An O atom (bonded to 2 In and 2 Ga at 1.87 to 2.38 Å) in InGaZnO4 in the amorphous phase (non-defective cell, melt-quench realization 3) was studied in LAK on r²SCAN geometries (remark: such values missed their lab check; a learned potential made the glass), where its nuclear quadrupole coupling constant C_Q of ¹⁷O equals -1.63 MHz.